Within DFT-HSE06, monoclinic C₁₀H₁₀N₂O₇S₂Zn₂ (space group C2/c) is found to have a calculated bandgap energy of 3.33 eV. Within DFT-HSE06, Mg2TcO4 (space group Imm2) is found to have a calculated bandgap energy of 3.14 eV.